Relaxed structures from a DFT study of interstitial H near the interface of Al2O3 on Si(001)

They can include metastable forms and reference structures, such as a clean host or a free molecule. Learned potentials proposed many of the starting structures, and made any amorphous part.

A periodic cell (Al108H9O186Si208, charge -1), relaxed in HSE06:
511
Lattice="10.8885 10.8885 0 -10.8885 10.8885 0 0.0498 0.3116 31.9149" pbc="T T T"
O 1.414 4.217 0.097
O -6.874 7.089 0.133
O 4.014 7.092 0.126
O 1.416 15.116 0.089
Si 0.217 5.287 0.549
Si -5.799 5.921 0.545
Si 5.091 5.923 0.533
Si -4.89 10.427 0.512
Si 5.997 10.425 0.506
Si 0.213 16.181 0.544
Si -2.52 2.582 0.554
Si -2.52 13.476 0.551
Si -0.197 0.462 0.684
Si 2.538 3.175 0.729
Si -7.869 8.246 0.734
Si 3.018 8.248 0.726
Si -3.164 8.769 0.668
Si 7.725 8.769 0.667
Si -0.2 11.35 0.679
Si 2.535 14.071 0.727
Si 1.365 6.957 1.819
Si 6.783 6.978 1.849
Si -4.021 12.23 1.842
Si 6.865 12.227 1.842
Si 1.362 17.846 1.822
Si -1.346 4.171 1.893
Si -4.106 6.979 1.853
Si -1.402 9.714 1.891
Si 9.487 9.714 1.892
Si -1.345 15.061 1.893
Si 1.411 1.549 1.995
Si 4.095 4.341 1.983
Si -6.592 9.672 2.008
Si 4.294 9.672 2.002
Si 1.408 12.439 1.988
Si 4.09 15.23 1.992
Si -2.705 5.599 3.177
Si 0.022 8.322 3.181
Si 2.83 11.04 3.245
Si -5.38 13.729 3.157
Si 5.507 13.727 3.157
Si -2.706 16.487 3.178
Si 0.021 19.211 3.186
Si -0.013 2.864 3.341
Si 2.697 5.659 3.318
Si -8.056 11.04 3.251
Si -0.014 13.751 3.341
Si 2.693 16.549 3.323
Si -5.361 8.271 3.387
Si 5.525 8.269 3.381
Si -2.69 11.034 3.358
Si 8.196 11.033 3.359
Si -4.047 4.221 4.55
Si -1.345 6.966 4.566
Si -9.481 9.676 4.564
Si 1.407 9.675 4.56
Si -6.742 12.432 4.604
Si 4.144 12.429 4.601
Si -4.048 15.108 4.553
Si -1.347 17.854 4.569
Si -1.339 1.508 4.697
Si 1.369 4.253 4.651
Si -6.798 6.963 4.684
Si 4.091 6.961 4.681
Si -4.018 9.649 4.711
Si 6.868 9.645 4.708
Si -1.339 12.396 4.699
Si 1.367 15.14 4.654
Si 0.062 0.132 5.973
Si -2.709 2.903 5.989
Si 2.76 2.881 5.973
Si -5.407 5.565 5.957
Si 0.008 5.623 5.977
Si 5.478 5.564 5.958
Si -8.152 8.343 5.994
Si -2.653 8.29 6.02
Si 2.735 8.34 5.99
Si 8.231 8.29 6.021
Si 0.062 11.017 5.972
Si -5.409 11.055 5.996
Si 5.476 11.051 5.991
Si -2.712 13.787 5.993
Si 2.759 13.765 5.972
Si 0.006 16.509 5.981
Si 1.404 1.507 7.337
Si 4.12 4.232 7.331
Si -1.338 4.257 7.346
Si -4.051 6.928 7.339
Si 6.833 6.927 7.34
Si 1.384 6.972 7.344
Si -6.785 9.694 7.35
Si -1.291 9.672 7.347
Si 4.1 9.69 7.346
Si 9.595 9.676 7.343
Si 1.403 12.391 7.336
Si 6.835 12.416 7.346
Si -1.343 15.141 7.348
Si 4.122 15.118 7.325
Si 1.385 17.86 7.344
Si -4.052 12.414 7.361
Si 0.028 2.875 8.692
Si -2.689 5.599 8.721
Si 2.764 5.6 8.686
Si -5.412 8.313 8.689
Si 0.045 8.329 8.718
Si 5.471 8.313 8.69
Si -8.142 11.039 8.717
Si -2.662 11.039 8.694
Si 2.743 11.031 8.716
Si 8.225 11.053 8.683
Si -5.424 13.777 8.705
Si 0.022 13.753 8.69
Si 5.468 13.773 8.695
Si -2.694 16.485 8.721
Si 2.769 16.484 8.679
Si 0.044 19.222 8.712
Si 1.399 4.24 10.039
Si -4.028 9.672 10.041
Si 6.857 9.687 10.023
Si -6.776 12.406 10.045
Si 4.112 12.404 10.031
Si 1.395 15.125 10.023
Si -1.333 17.88 10.048
Si -1.328 1.521 10.084
Si -4.05 4.227 10.061
Si -6.762 6.943 10.061
Si 4.119 6.948 10.07
Si -1.329 6.988 10.059
Si -9.504 9.682 10.09
Si 1.383 9.678 10.099
Si -1.327 12.397 10.091
Si -4.053 15.121 10.071
Si -2.716 2.873 11.446
Si 2.746 2.863 11.399
Si -5.364 5.604 11.43
Si 0.039 5.622 11.38
Si 5.519 5.617 11.442
Si -8.138 8.296 11.412
Si -2.683 8.326 11.446
Si 2.746 8.299 11.432
Si 8.207 8.353 11.419
Si -5.375 11.069 11.368
Si 5.513 11.074 11.362
Si -2.724 13.748 11.443
Si 2.736 13.739 11.377
Si 0.037 16.509 11.36
Si 0.021 0.155 11.466
Si 0.013 11.023 11.482
Si -1.352 4.305 12.722
Si -6.717 9.681 12.661
Si 4.169 9.701 12.671
Si -6.721 15.07 12.719
Si 4.144 15.069 12.685
Si -1.357 15.19 12.691
Si 1.398 1.524 12.802
Si -3.991 6.947 12.835
Si 1.366 6.941 12.803
Si 6.888 7.006 12.812
Si 9.518 9.7 12.841
Si -4.069 12.374 12.844
Si 1.395 12.412 12.795
Si 6.82 12.383 12.83
Si 1.368 17.829 12.776
Si -1.389 9.69 12.872
Si 2.816 5.524 14.024
Si -8.036 11 14.042
Si -0.069 13.815 14.036
Si 2.795 16.397 14.003
Si -0.042 2.949 14.059
Si -5.377 8.384 14.066
Si 5.516 8.438 14.096
Si 2.841 11.002 14.061
Si -2.613 5.589 14.247
Si -0.042 8.275 14.194
Si -5.446 13.739 14.199
Si 5.436 13.762 14.161
Si -2.624 16.521 14.166
Si -0.011 19.188 14.16
Si -2.788 11.014 14.3
Si 8.148 11.052 14.267
Si -6.752 6.951 15.239
Si 4.138 6.995 15.265
Si 1.401 15.074 15.35
Si 1.443 4.186 15.379
Si -9.437 9.681 15.355
Si 1.412 9.69 15.362
Si -1.382 1.658 15.513
Si -1.443 12.553 15.496
Si 6.825 15.089 15.521
Si -4.053 15.161 15.466
Si -6.779 12.309 15.558
Si 4.082 12.381 15.554
Si -4.187 9.632 15.689
Si 6.763 9.703 15.701
Si -1.297 17.85 15.657
Si -1.317 6.959 15.752
Si 0.467 0.602 16.414
Si 0.427 11.52 16.39
Si -5.225 5.887 16.64
Si 5.698 5.938 16.632
Si 2.651 8.157 16.617
Si -8.706 13.157 16.555
Si 2.129 13.185 16.562
Si 2.669 19.006 16.604
Si 0.517 5.799 16.784
Si 0.492 16.693 16.755
Si -2.468 14.205 16.895
H -1.421 15.264 16.856
Si 7.976 8.123 17.012
Si 7.963 13.625 17.022
Si -2.998 8.125 17.083
Si -5.355 11.184 17.125
Si 5.596 11.346 17.079
O 1.542 17.911 17.11
O 1.563 7.027 17.15
O -4.079 6.883 17.313
O -4.045 17.831 17.306
O -4.018 12.075 17.392
O 6.979 12.279 17.493
H 4.866 16.199 17.74
H 4.938 5.347 17.751
O -7.3 8.632 17.797
O 3.559 8.745 17.802
H -10.74 11.177 17.831
H 0.124 11.213 17.819
O 0.476 5.036 18.238
O -8.637 13.247 18.216
O 2.153 13.254 18.225
O 0.476 15.961 18.227
O 8.532 8.774 18.373
O -2.599 3.358 18.45
O -2.563 8.82 18.474
O -2.793 14.035 18.522
O -5.953 11.031 18.627
O 5.198 11.3 18.711
Al -3.513 12.423 19.008
Al 1.178 3.608 19.249
O -9.368 10.033 19.293
O 1.438 10.05 19.307
Al -9.143 11.734 19.315
Al 1.578 11.756 19.292
Al 1.069 14.528 19.263
Al 7.057 11.798 19.389
Al -7.142 8.311 19.481
Al 3.688 8.311 19.462
O 2.603 4.695 19.552
O -5.442 7.636 19.629
O 5.39 7.643 19.632
O -2.133 11.531 19.634
O 8.814 11.51 19.592
O 2.505 15.55 19.634
O 0.439 2.034 19.687
O 0.316 12.964 19.689
Al 1.195 6.041 19.763
O 5.407 15.601 19.827
O -2.944 16.52 19.839
Al 1.18 16.944 19.764
O -2.968 5.615 19.861
Al 8.668 9.646 19.916
O -5.346 15.596 19.854
Al -4.632 6.164 20.026
O 2.226 7.501 20.011
Al -2.404 9.722 20.02
Al -4.591 17.12 20.029
O 2.262 18.366 20.007
Al -3.225 3.78 20.13
O -0.202 7.174 20.101
O -0.182 18.098 20.097
O 6.925 10.184 20.277
O -4.377 13.178 20.311
O 6.598 13.198 20.3
Al -3.421 14.758 20.254
Al 0.787 8.79 20.36
Al -6.242 11.052 20.38
Al 4.445 11.158 20.385
Al 0.88 19.673 20.355
O -7.846 11.912 20.483
O 2.888 11.973 20.489
Al -0.988 1.597 20.6
Al 3.982 4.429 20.565
O 0.427 4.629 20.619
Al 3.914 15.323 20.603
O 0.273 15.572 20.587
Al -1.787 6.657 20.707
O 4.271 9.466 20.669
O -4.053 10.22 20.728
Al -1.067 12.512 20.664
Al -1.746 17.533 20.701
O -6.593 9.375 20.793
O -0.808 9.614 20.812
O -0.708 20.51 20.804
Al 5.996 8.787 20.944
O -1.783 3.128 21.121
O -2.844 8.074 21.129
Al -4.887 8.632 21.094
O -1.869 14.039 21.149
O -2.807 19.002 21.06
O 4.154 13.92 21.64
O -6.699 13.963 21.647
O -4.798 6.602 21.796
O 6.138 6.596 21.792
O 5.249 11.633 21.902
O -0.247 0.913 22.032
O 3.44 5.495 21.985
O -5.796 11.661 22.032
O -0.272 11.808 22.04
O 6.965 14.937 22.046
O 3.41 16.375 22.039
Al -0.428 4.455 22.127
O 1.326 9.206 22.112
Al -7.863 12.652 22.084
Al 2.824 12.796 22.06
Al -5.036 13.361 22.097
Al 5.88 13.392 22.055
O -3.968 14.938 22.084
Al -0.47 15.335 22.147
O 1.383 20.066 22.116
O -1.772 5.68 22.212
O -1.816 16.587 22.224
O 1.68 2.987 22.419
O 1.542 13.995 22.392
Al -0.321 10.018 22.524
Al -0.218 20.912 22.514
Al 4.672 6.469 22.744
O 6.207 9.15 22.707
Al -4.196 10.857 22.712
Al 4.654 17.348 22.785
Al -2.508 3.101 22.939
Al 2.229 4.574 22.938
Al -2.681 8.403 22.927
Al 8.213 8.443 22.865
O -4.645 9.031 22.869
Al 6.676 10.937 22.906
O -3.516 12.52 22.857
O 7.387 12.558 22.896
Al -2.567 13.982 22.966
Al 2.167 15.527 22.991
Al -3.653 5.542 23.108
O 0.771 5.554 23.061
Al -3.653 16.474 23.104
O 0.709 16.481 23.069
O 3.983 7.973 23.224
O -0.887 8.254 23.194
O -2.483 10.188 23.206
O -0.893 19.178 23.166
O -6.901 7.954 23.3
O 8.338 10.205 23.261
O -8.654 11.65 23.319
O 2.182 11.764 23.319
Al 0.534 1.808 23.436
O -0.753 3.159 23.382
Al -8.439 8.788 23.417
Al 2.414 8.765 23.382
O -0.817 14.037 23.418
Al 0.434 12.673 23.503
Al 0.05 6.95 23.934
Al 0.031 17.89 23.949
O -3.195 7.082 23.99
O -5.543 13.635 23.987
O 5.309 13.614 23.972
O 5.507 16.433 23.994
O -5.385 16.476 23.994
O -3.229 18.051 23.95
O -0.156 10.826 24.247
O -0.124 21.666 24.235
O -2.883 4.316 24.295
Al -5.862 9.166 24.315
Al 4.977 9.175 24.256
O -2.906 15.238 24.301
O 3.026 4.167 24.449
O -5.109 10.809 24.469
O 5.728 10.823 24.481
O 2.992 15.028 24.453
O 1.487 7.819 24.561
O 1.476 18.731 24.569
O 3.199 9.741 24.705
Al -6.101 15.102 24.712
Al 4.759 15.078 24.711
O -7.67 9.696 24.813
Al -1.779 10.484 24.822
Al 9.155 10.464 24.829
Al -8.708 11.312 25.087
Al 2.156 11.317 25.072
Al -5.751 12.287 25.062
Al 5.091 12.305 25.086
O 1.1 2.04 25.244
O 1.056 12.932 25.288
O -0.593 6.128 25.355
O -0.609 17.046 25.363
Al -1.99 5.053 25.583
Al 7.409 7.687 25.636
O 5.719 8.301 25.633
Al -1.995 15.956 25.588
Al -3.475 7.652 25.662
O -5.158 8.257 25.682
O -2.348 9.041 25.68
O 8.578 9.033 25.701
O -7.391 12.448 25.652
O 3.459 12.445 25.674
Al 2.378 3.123 25.819
Al 2.342 14.015 25.848
Al 2.02 8.43 26.177
O -2.331 11.476 26.196
O 8.553 11.468 26.186
Al 2.053 19.35 26.174
O 1.459 10.214 26.432
O -3.148 16.994 26.431
O -3.134 6.075 26.458
O -9.435 10.238 26.451
O -6.346 15.232 26.488
O 4.522 15.223 26.488
O 1.879 4.861 26.633
O -4.989 12.884 26.565
O 5.884 12.884 26.57
O 1.866 15.763 26.623
O 3.491 7.429 26.745
O -0.996 4.21 26.807
O -1.005 15.114 26.811
O 3.494 18.309 26.773
Al 0.298 5.735 26.919
Al 0.297 16.654 26.923
Al 3.443 5.698 27.055
Al 3.427 16.581 27.066
O 0.823 7.511 27.173
Al -3.519 12.242 27.195
Al 7.369 12.247 27.183
O 0.837 18.423 27.174
Al -2.646 9.747 27.347
Al 8.246 9.756 27.349
Al -5.681 8.094 27.438
Al 5.21 8.114 27.41
O -3.601 8.274 27.684
O 7.259 8.291 27.665
Al 0.426 10.858 27.732
O -8.086 13.739 27.694
Al -6.123 13.742 27.675
Al 4.755 13.748 27.689
O 2.781 13.751 27.71
Al -10.46 10.863 27.752
O -0.932 9.717 27.928
O -0.936 20.619 27.949
Al -1.203 2.979 27.997
Al -1.204 13.868 27.989
Al -3.243 6.579 28.177
O -3.812 10.872 28.233
O 7.072 10.882 28.228
O -2.909 13.529 28.18
O 7.978 13.53 28.173
Al -3.252 17.481 28.154
O -0.253 1.525 28.329
O -5.201 6.532 28.28
O 5.675 6.541 28.253
O -0.257 12.41 28.323
O -6.171 9.405 28.408
O 4.708 9.421 28.381
O -1.428 6.884 28.538
Al -0.228 8.132 28.465
O -1.43 17.785 28.519
Al -0.222 19.031 28.465
Al 1.93 4.197 28.737
O 0.522 5.228 28.683
O 0.524 16.134 28.686
O 3.35 5.268 28.825
O -6.422 12.233 28.791
O 4.452 12.238 28.794
Al 1.919 15.089 28.774
O 3.348 16.148 28.838
O -9.073 10.955 28.948
O 1.808 10.952 28.934
Al -8.15 12.433 28.943
Al 2.724 12.434 28.947
O -5.257 14.663 28.957
O 5.633 14.659 28.963
Al -5.408 10.74 29.138
Al 5.474 10.745 29.13
O -2.901 5.22 29.302
O -2.907 16.12 29.28
Al 5.024 5.396 29.409
Al 5.025 16.277 29.425
Al -3.574 14.53 29.529
Al 7.317 14.52 29.534
Al -1.05 5.409 29.624
Al -1.058 16.307 29.614
O -0.976 3.509 29.684
O -0.973 14.405 29.673
O 1.673 2.726 29.831
O 1.662 13.609 29.848
O 0.564 8.61 29.867
O 0.562 19.504 29.875
Al 0.007 2.095 30.162
Al -0.009 12.979 30.16
Al -9.481 9.959 30.384
Al 1.403 9.957 30.376
O -5.172 10.906 30.858
O 5.712 10.899 30.851
O 0.41 11.348 31.036
O -10.47 11.354 31.042
O 5.513 16.448 31.05
O -5.371 16.462 31.033
O -0.592 6.005 31.181
H -2.692 8.702 31.202
H 8.2 8.702 31.202
O 7.541 14.049 31.161
O -3.342 14.07 31.159
O -0.603 16.895 31.177
O -8.29 9.611 31.529
O 2.597 9.612 31.52
H -7.518 13.731 31.556
H 3.375 13.744 31.556
O -1.096 2.004 31.898
O -1.1 12.892 31.888
